DFT results

Crystal; Case; Functional; Remark; 298 K enthalpy of reaction [kJ mol⁻¹]
gas-phase reaction (CH3)2NNH2 → CH3NCH2 + NH3; -; r2SCAN+rVV10//PBE0-D3(BJ); not checked against measurements; -36.9
gas-phase reaction AlH2(Me-amd) → AlH(Me-amd) + H; Me-amd: N,N'-dimethylacetamidinate; ωB97M(2)//PBE0-D3(BJ); not checked against measurements; 368.0
the gas-phase reaction Al(N(CH3)2)2Br → Al(N(CH3)2)(CH3N)Br + CH3; -; CCSD(T)//PBE0-D3(BJ); not checked against measurements; 364.6
the gas-phase reaction cod → cyclo[CH2CHCHCH2CHCHCHCH] + H2; cod: 1,5-cyclooctadiene; ωB97M(2)//PBE0-D3(BJ); not checked against measurements; 110.2